At the DFT-HSE06 level, a vacancy of O in α-Al2O3 (R-3c) (charge -1, spin 1/2, about C1 symmetry, nucleus: Al with 3 O at 1.92 to 2.03 Å, 2.68 Å from the atom with the most spin) (remark: this charge is never the stable one; the isotropic part lacks core polarization) shows an isotropic ²⁷Al HFCC of -9.33 MHz and a ²⁷Al dipolar hyperfine coupling b (A∥ = a_iso + 2b) of 26.1 MHz.

At the DD-PBE0 on HSE06 geometries level, interstitial H next to interstitial N in wurtzite AlN (P63mc) (charge -1, spin 1/2, about Cs symmetry, nucleus: Al with 4 N at 1.76 to 1.92 Å, 1.76 Å from the atom with the most spin) (remark: this charge is never the stable one; the isotropic part lacks core polarization) shows an isotropic ²⁷Al HFCC of -26.2 MHz and a ²⁷Al dipolar hyperfine coupling b (A∥ = a_iso + 2b) of 2.86 MHz.